## SiMe3(OMe) adsorbed on a free monolayer of MoS2, coverage 0.72 per nm², intact
r2SCAN+rVV10 results
shortest nonbonded H···S distance between adsorbate H and surface S: 2.89 Å